Relaxed structures from a DFT study of F on C's site at the C core of the Lomer edge dislocation in SiC (F-43m)

They can include metastable forms and reference structures, such as a clean host or a free molecule. Learned potentials proposed many of the starting structures, and made any amorphous part.

The defect in the dipole's cell (C279FSi280, charge +1), relaxed in r2SCAN:
560
Lattice="15.3561 -15.482 -1.5404 15.3562 15.482 1.5401 0 0 12.3218" pbc="T T T"
Si 15.329 -13.815 -0.002
C 13.923 -12.655 -0.002
C 16.973 -12.725 -0.001
Si 15.747 -9.396 0
Si 18.825 -9.444 0
Si 12.738 -9.318 0
Si 9.728 -9.208 0.001
C 20.426 -8.356 0.001
C 14.275 -8.267 0
C 17.31 -8.307 0
C 8.187 -8.199 0.001
C 11.269 -8.211 0
Si 6.652 -5.163 0
Si 9.725 -5.163 0
Si 12.73 -5.073 0
Si 15.722 -4.991 0
Si 18.803 -4.956 0
Si 21.942 -4.888 0.003
Si 25.096 -4.867 0.009
C 8.188 -4.177 0
C 5.183 -4.06 0
C 11.194 -4.06 0
C 14.157 -3.907 0
C 17.201 -3.863 0.001
C 20.314 -3.798 0.003
C 26.774 -3.785 -0.013
C 23.502 -3.704 0.008
Si 7.043 -1.039 0
Si 9.339 -1.039 0
Si 4.191 -0.675 -0.001
Si 12.193 -0.676 0
Si 1.154 -0.578 -0.006
Si 15.239 -0.582 0.001
Si 18.336 -0.517 0.003
Si 28.791 -0.502 -0.023
Si 21.518 -0.376 0.01
F 25.986 -1.356 1.194
C 15.077 -14.904 1.538
Si 14.079 -11.56 1.54
Si 17.127 -11.631 1.54
C 18.758 -10.562 1.541
C 15.665 -10.491 1.539
C 12.678 -10.377 1.539
Si 8.187 -7.185 1.541
Si 11.27 -7.188 1.541
Si 14.283 -7.197 1.54
Si 17.317 -7.195 1.541
Si 20.423 -7.208 1.542
Si 23.532 -7.205 1.541
C 6.642 -6.179 1.541
C 9.733 -6.179 1.541
C 12.774 -6.121 1.54
C 15.78 -6.085 1.541
C 18.855 -6.08 1.542
C 21.973 -6.041 1.545
Si 8.19 -3.175 1.541
Si 5.261 -3.018 1.54
Si 11.121 -3.017 1.541
Si 14.027 -2.822 1.541
Si 17.062 -2.761 1.542
Si 27.111 -2.765 1.498
Si 20.176 -2.678 1.545
C 6.777 -2.047 1.54
C 9.603 -2.048 1.541
C 3.945 -1.756 1.54
C 12.437 -1.757 1.54
C 15.444 -1.669 1.541
C 18.51 -1.612 1.543
C 28.621 -1.605 1.532
C 21.627 -1.485 1.549
Si 6.241 1.438 1.54
Si 10.139 1.437 1.54
Si 3.058 1.601 1.54
Si 13.322 1.599 1.54
Si 16.409 1.662 1.541
Si 19.429 1.755 1.543
Si 27.664 1.772 1.533
Si 22.253 2.077 1.54
Si 24.837 2.095 1.545
C 8.185 2.411 1.54
C 4.783 2.656 1.54
C 11.591 2.659 1.54
C 14.757 2.759 1.54
C 17.811 2.828 1.541
C 20.701 3.039 1.541
C 26.391 3.044 1.54
C 23.543 3.315 1.541
Si 6.618 5.947 1.541
Si 9.749 5.949 1.54
Si 12.901 6.042 1.539
Si 15.984 6.083 1.539
Si 18.995 6.158 1.54
Si 22.001 6.272 1.541
C 8.184 7.115 1.541
C 11.297 7.137 1.54
C 14.418 7.178 1.538
C 17.457 7.214 1.539
C 20.461 7.271 1.541
Si 19.005 10.407 1.539
Si 12.938 10.515 1.525
Si 16.017 10.487 1.536
C 14.537 11.622 1.535
C 17.578 11.575 1.539
Si 23.331 -2.549 1.584
Si 15.327 -13.816 3.082
C 16.972 -12.725 3.08
C 13.925 -12.65 3.08
Si 15.747 -9.396 3.08
Si 18.824 -9.444 3.081
Si 12.737 -9.318 3.08
Si 9.727 -9.208 3.081
C 20.425 -8.356 3.083
C 14.274 -8.267 3.08
C 17.309 -8.307 3.081
C 8.186 -8.2 3.081
C 11.268 -8.211 3.081
Si 6.652 -5.164 3.081
Si 9.724 -5.163 3.081
Si 12.729 -5.073 3.081
Si 15.72 -4.992 3.082
Si 18.8 -4.956 3.085
Si 21.932 -4.9 3.094
Si 25.085 -4.865 3.07
C 8.188 -4.178 3.081
C 5.182 -4.06 3.081
C 11.193 -4.06 3.081
C 14.156 -3.908 3.081
C 17.199 -3.863 3.082
C 20.309 -3.8 3.086
C 23.48 -3.731 3.106
C 26.748 -3.744 3.051
Si 7.041 -1.038 3.081
Si 9.338 -1.039 3.081
Si 4.188 -0.675 3.081
Si 12.193 -0.676 3.081
Si 1.145 -0.579 3.081
Si 15.238 -0.582 3.081
Si 18.334 -0.516 3.082
Si 28.768 -0.512 3.088
Si 21.513 -0.37 3.083
C 5.901 0.379 3.081
C 10.475 0.379 3.081
C 2.807 0.517 3.08
C 13.57 0.517 3.081
C 16.653 0.578 3.082
C 19.746 0.673 3.086
C 27.337 0.672 3.087
C 22.715 1.059 3.083
C 24.333 1.086 3.079
Si 8.186 3.58 3.081
Si 4.909 3.763 3.081
Si 11.464 3.764 3.08
Si 14.604 3.851 3.08
Si 17.654 3.916 3.081
Si 20.606 4.095 3.082
Si 26.481 4.104 3.081
Si 23.54 4.288 3.081
C 6.595 4.785 3.081
C 9.776 4.788 3.08
C 12.968 4.925 3.08
C 16.065 4.992 3.08
C 19.053 5.103 3.081
C 22.011 5.264 3.081
C 25.073 5.264 3.081
Si 11.291 8.283 3.079
Si 14.412 8.286 3.078
Si 17.449 8.282 3.08
Si 20.461 8.292 3.081
C 12.868 9.41 3.075
C 15.949 9.398 3.078
C 18.957 9.361 3.08
C 9.737 9.458 3.08
Si 14.715 12.72 3.076
Si 17.719 12.659 3.079
C 16.306 13.818 3.077
Si 25.568 -0.216 3.308
C 15.075 -14.904 4.619
Si 14.08 -11.558 4.621
Si 17.127 -11.63 4.621
C 18.759 -10.562 4.622
C 15.666 -10.489 4.62
C 12.679 -10.375 4.62
Si 8.187 -7.185 4.622
Si 11.27 -7.188 4.621
Si 14.283 -7.197 4.621
Si 17.318 -7.195 4.622
Si 20.422 -7.213 4.628
Si 23.533 -7.204 4.621
C 6.641 -6.179 4.622
C 9.732 -6.179 4.621
C 12.774 -6.121 4.621
C 15.781 -6.085 4.622
C 18.856 -6.081 4.625
C 21.967 -6.05 4.632
Si 8.188 -3.174 4.621
Si 5.255 -3.017 4.621
Si 11.123 -3.017 4.621
Si 14.035 -2.822 4.621
Si 17.085 -2.761 4.622
Si 20.236 -2.674 4.622
Si 26.854 -2.655 4.622
Si 23.504 -2.555 4.616
C 6.773 -2.048 4.621
C 9.603 -2.048 4.621
C 3.935 -1.757 4.62
C 12.442 -1.758 4.621
C 15.457 -1.67 4.621
C 18.548 -1.612 4.622
C 28.543 -1.607 4.618
C 21.757 -1.484 4.622
C 25.328 -1.488 4.639
Si 6.239 1.438 4.621
Si 10.139 1.437 4.621
Si 3.056 1.6 4.621
Si 13.322 1.599 4.621
Si 16.409 1.662 4.622
Si 19.428 1.757 4.624
Si 27.668 1.774 4.637
Si 22.246 2.08 4.627
C 8.185 2.412 4.621
C 4.782 2.656 4.621
C 11.591 2.659 4.621
C 14.757 2.759 4.621
C 17.81 2.829 4.623
C 20.697 3.043 4.623
C 26.392 3.048 4.622
C 23.533 3.323 4.625
Si 6.618 5.947 4.622
Si 9.749 5.949 4.62
Si 12.9 6.042 4.62
Si 15.984 6.083 4.62
Si 18.994 6.159 4.621
Si 22 6.272 4.622
C 8.184 7.115 4.622
C 11.296 7.137 4.619
C 14.417 7.179 4.619
C 17.456 7.215 4.62
C 20.461 7.271 4.621
Si 19.004 10.407 4.621
Si 12.929 10.532 4.612
Si 16.014 10.487 4.62
C 14.534 11.625 4.617
C 17.576 11.576 4.619
Si 24.832 2.111 4.651
C 26.751 -3.785 6.149
Si 15.325 -13.815 6.158
C 16.973 -12.725 6.16
C 13.923 -12.65 6.158
Si 15.749 -9.394 6.16
Si 18.825 -9.444 6.163
Si 12.738 -9.316 6.16
Si 9.727 -9.207 6.163
C 20.425 -8.358 6.166
C 14.276 -8.266 6.161
C 17.311 -8.306 6.162
C 8.186 -8.199 6.163
C 11.268 -8.21 6.162
Si 6.651 -5.163 6.162
Si 9.725 -5.162 6.161
Si 12.732 -5.073 6.161
Si 15.726 -4.99 6.162
Si 18.811 -4.952 6.163
Si 21.953 -4.886 6.165
Si 25.114 -4.873 6.157
C 8.187 -4.177 6.161
C 5.18 -4.059 6.161
C 11.195 -4.06 6.161
C 14.16 -3.907 6.161
C 17.209 -3.862 6.162
C 20.33 -3.793 6.164
C 23.536 -3.689 6.167
Si 7.04 -1.039 6.161
Si 9.338 -1.039 6.161
Si 4.184 -0.676 6.161
Si 12.195 -0.677 6.161
Si 1.137 -0.58 6.16
Si 15.245 -0.583 6.162
Si 18.347 -0.518 6.163
Si 28.749 -0.511 6.162
Si 21.541 -0.369 6.164
Si 25.551 -0.353 6.187
C 5.9 0.378 6.161
C 10.476 0.379 6.161
C 2.804 0.516 6.16
C 13.573 0.516 6.161
C 16.66 0.576 6.162
C 19.757 0.67 6.163
C 27.337 0.675 6.161
C 22.724 1.063 6.164
C 24.361 1.067 6.167
Si 8.186 3.58 6.161
Si 4.909 3.763 6.162
Si 11.464 3.764 6.161
Si 14.604 3.851 6.161
Si 17.653 3.916 6.162
Si 20.605 4.096 6.164
Si 26.481 4.107 6.165
Si 23.539 4.291 6.169
C 6.595 4.786 6.162
C 9.776 4.788 6.161
C 12.968 4.926 6.16
C 16.064 4.993 6.161
C 19.052 5.104 6.162
C 22.01 5.266 6.164
C 25.072 5.266 6.162
Si 11.289 8.286 6.156
Si 14.409 8.29 6.157
Si 17.448 8.282 6.161
Si 20.46 8.292 6.162
C 12.862 9.418 6.153
C 15.947 9.398 6.16
C 18.956 9.361 6.161
C 9.739 9.463 6.154
Si 14.653 12.724 6.161
Si 17.7 12.66 6.16
C 16.276 13.814 6.159
C 15.078 -14.903 7.698
Si 14.085 -11.554 7.694
Si 17.129 -11.629 7.699
C 18.76 -10.563 7.702
C 15.669 -10.487 7.699
C 12.681 -10.374 7.7
Si 8.187 -7.184 7.702
Si 11.271 -7.187 7.702
Si 14.285 -7.196 7.701
Si 17.321 -7.194 7.702
Si 20.429 -7.206 7.704
Si 23.54 -7.204 7.703
C 6.641 -6.178 7.702
C 9.733 -6.179 7.702
C 12.775 -6.12 7.702
C 15.784 -6.084 7.702
C 18.862 -6.077 7.703
C 21.984 -6.035 7.706
Si 8.189 -3.174 7.702
Si 5.254 -3.017 7.701
Si 11.124 -3.017 7.702
Si 14.037 -2.822 7.702
Si 17.09 -2.76 7.703
Si 20.246 -2.67 7.704
Si 26.842 -2.665 7.694
Si 23.527 -2.54 7.707
C 6.773 -2.048 7.701
C 9.604 -2.048 7.701
C 3.934 -1.758 7.701
C 12.444 -1.758 7.701
C 15.461 -1.671 7.702
C 18.554 -1.613 7.703
C 28.538 -1.61 7.697
C 21.765 -1.483 7.705
C 25.323 -1.482 7.702
Si 6.239 1.437 7.701
Si 10.14 1.437 7.701
Si 3.055 1.6 7.7
Si 13.324 1.599 7.701
Si 16.413 1.661 7.702
Si 19.434 1.754 7.704
Si 27.661 1.767 7.698
Si 22.252 2.08 7.705
Si 24.834 2.091 7.707
C 8.186 2.411 7.701
C 4.782 2.656 7.701
C 11.593 2.659 7.701
C 14.759 2.759 7.701
C 17.813 2.827 7.702
C 20.7 3.042 7.704
C 26.389 3.047 7.701
C 23.542 3.318 7.706
Si 6.619 5.947 7.703
Si 9.75 5.95 7.701
Si 12.9 6.043 7.699
Si 15.983 6.085 7.7
Si 18.994 6.158 7.703
Si 22.001 6.272 7.705
C 8.186 7.116 7.702
C 11.296 7.138 7.698
C 14.416 7.181 7.698
C 17.456 7.215 7.701
C 20.461 7.271 7.703
Si 19 10.408 7.701
Si 12.915 10.537 7.697
Si 16.006 10.492 7.7
C 14.522 11.623 7.698
C 17.571 11.576 7.7
Si 15.335 -13.812 9.233
C 16.978 -12.724 9.239
C 13.936 -12.642 9.232
Si 15.748 -9.396 9.24
Si 18.826 -9.444 9.241
Si 12.738 -9.318 9.24
Si 9.728 -9.207 9.242
C 20.427 -8.356 9.242
C 14.276 -8.267 9.241
C 17.311 -8.307 9.241
C 8.187 -8.199 9.243
C 11.269 -8.211 9.242
Si 6.651 -5.163 9.242
Si 9.726 -5.162 9.242
Si 12.732 -5.073 9.242
Si 15.727 -4.99 9.242
Si 18.813 -4.952 9.243
Si 21.956 -4.882 9.248
Si 25.117 -4.873 9.244
C 8.188 -4.177 9.242
C 5.181 -4.059 9.242
C 11.195 -4.06 9.242
C 14.161 -3.907 9.242
C 17.21 -3.862 9.243
C 20.332 -3.793 9.245
C 26.756 -3.788 9.235
Si 7.041 -1.039 9.241
Si 9.339 -1.039 9.242
Si 4.186 -0.676 9.24
Si 12.196 -0.677 9.242
Si 1.139 -0.58 9.238
Si 15.245 -0.583 9.242
Si 18.348 -0.518 9.244
Si 28.753 -0.509 9.231
Si 21.542 -0.37 9.246
Si 25.552 -0.358 9.22
C 5.901 0.379 9.241
C 10.477 0.379 9.242
C 2.806 0.516 9.24
C 13.573 0.516 9.242
C 16.661 0.576 9.242
C 19.759 0.669 9.244
C 27.343 0.68 9.233
C 22.727 1.06 9.245
C 24.365 1.064 9.244
Si 8.187 3.58 9.241
Si 4.91 3.763 9.241
Si 11.465 3.764 9.241
Si 14.605 3.852 9.24
Si 17.655 3.915 9.241
Si 20.609 4.093 9.245
Si 26.482 4.107 9.237
Si 23.543 4.284 9.246
C 6.597 4.786 9.242
C 9.777 4.788 9.241
C 12.968 4.926 9.24
C 16.066 4.992 9.24
C 19.055 5.102 9.243
C 22.013 5.262 9.246
C 25.073 5.265 9.243
Si 11.293 8.284 9.239
Si 14.408 8.29 9.238
Si 17.447 8.283 9.241
Si 20.46 8.293 9.243
C 12.866 9.411 9.235
C 15.947 9.399 9.239
C 18.955 9.362 9.241
C 9.741 9.456 9.241
Si 14.647 12.724 9.238
Si 17.698 12.66 9.24
C 16.274 13.813 9.239
C 23.541 -3.684 9.252
C 15.09 -14.901 10.776
Si 14.082 -11.558 10.778
Si 17.129 -11.63 10.78
C 18.76 -10.562 10.782
C 15.667 -10.49 10.781
C 12.68 -10.377 10.781
Si 8.188 -7.185 10.782
Si 11.271 -7.188 10.782
Si 14.284 -7.197 10.781
Si 17.319 -7.195 10.781
Si 20.426 -7.209 10.781
Si 23.535 -7.204 10.784
C 6.642 -6.179 10.782
C 9.733 -6.179 10.782
C 12.775 -6.121 10.782
C 15.782 -6.085 10.782
C 18.858 -6.08 10.782
C 21.974 -6.043 10.782
Si 8.189 -3.174 10.782
Si 5.256 -3.017 10.782
Si 11.123 -3.017 10.782
Si 14.036 -2.822 10.782
Si 17.086 -2.761 10.784
Si 20.239 -2.673 10.787
Si 26.864 -2.664 10.76
Si 23.515 -2.543 10.806
C 6.774 -2.048 10.782
C 9.604 -2.048 10.782
C 3.937 -1.757 10.781
C 12.443 -1.758 10.782
C 15.458 -1.67 10.783
C 18.55 -1.612 10.785
C 28.552 -1.607 10.775
C 21.76 -1.484 10.79
C 25.352 -1.472 10.775
Si 6.242 1.438 10.781
Si 10.139 1.437 10.781
Si 3.06 1.601 10.779
Si 13.323 1.599 10.781
Si 16.412 1.662 10.782
Si 19.432 1.754 10.784
Si 27.687 1.79 10.751
Si 22.257 2.069 10.788
Si 24.844 2.096 10.769
C 8.187 2.411 10.782
C 4.785 2.657 10.781
C 11.592 2.659 10.781
C 14.759 2.759 10.781
C 17.813 2.828 10.782
C 20.706 3.036 10.787
C 26.397 3.05 10.778
C 23.545 3.311 10.791
Si 6.62 5.947 10.782
Si 9.75 5.949 10.781
Si 12.901 6.042 10.78
Si 15.984 6.083 10.78
Si 18.995 6.158 10.782
Si 22.002 6.272 10.784
C 8.186 7.116 10.783
C 11.297 7.137 10.781
C 14.419 7.178 10.778
C 17.457 7.214 10.781
C 20.461 7.271 10.782
Si 19.001 10.408 10.781
Si 12.919 10.533 10.774
Si 16.008 10.491 10.779
C 14.524 11.622 10.778
C 17.572 11.575 10.78
Si 25.671 -0.224 12.118
C 5.904 0.379 12.322
C 10.476 0.379 12.322
C 2.811 0.518 12.32
C 13.57 0.517 12.322
C 16.655 0.577 12.322
C 19.75 0.671 12.323
C 27.378 0.7 12.285
C 22.736 1.039 12.332
C 24.378 1.044 12.35
Si 8.187 3.58 12.322
Si 4.91 3.763 12.322
Si 11.465 3.764 12.321
Si 14.605 3.851 12.321
Si 17.655 3.915 12.322
Si 20.608 4.094 12.323
Si 26.482 4.104 12.32
Si 23.543 4.287 12.326
C 6.596 4.786 12.323
C 9.777 4.788 12.322
C 12.968 4.925 12.321
C 16.066 4.992 12.321
C 19.055 5.103 12.322
C 22.013 5.264 12.323
C 25.074 5.265 12.323
Si 11.292 8.283 12.321
Si 14.413 8.284 12.317
Si 17.45 8.282 12.32
Si 20.461 8.293 12.322
C 12.871 9.405 12.312
C 15.95 9.397 12.318
C 18.957 9.361 12.321
C 9.741 9.461 12.327
Si 14.659 12.722 12.314
Si 17.703 12.66 12.32
C 16.281 13.814 12.319
